crystal; space group; system; functional; remark; substitutional energy [eV]
trigonal Pb3Sn3SSe5; No. 156; indium dopant on a tin site (site 2 of 3), 1 out of 12; PBEsol; doubtful; 0.30